[GFN1-xTB (tight binding)] Si4Ge3Sn in Pmm2, +3% biaxial strain in the (010) plane: volume = 24.9 Å³ per atom
[r2SCAN+SOC] Hf2CrMn in No. 225: net moment = 0.70 μB per atom